crystal; symmetry; case; method; calculated smallest direct gap [eV]; experiment
SnZnP₂; I4̄2d; in the ZnGeP₂ lattice; r2SCAN; 1.195; unstrained SnZnP2 (chalcopyrite, I-42d): band gap = 1.45 eV
Mg4SnN4; P-43m; -; HSEsol; 1.957; -
In₄ZnCdO₈; F4̄3m; under uniaxial strain of +0.75% in the [001] direction; PBEsol; 1.051; -
AlTlH₄; I4/mcm; -; HSE06; 0.619; -